Computed values

compound  case  functional  remark  result
the gas-phase abstraction RhH(CO)4 + F → Rh(CO)4 + HF  -  r²SCAN-D4//ωB97X-D3(BJ)  the same calculation in ωB97M-V missed its lab check on activation energies  enthalpy of the doublet transition state relative to the separated reactants at 298 K -123.6 kJ mol⁻¹
layered hexagonal phase of Al0.75Sc0.25N containing magnesium at 8.33% and zirconium at 8.33% of the cation sites, constrained to stay flat  fully relaxed, single Al28Sc12Zr4Mg4N48 SQS  HSE06 on r²SCAN+rVV10 geometries  this method missed its lab check  calculated energy gap (counting any defect levels) 2.5 eV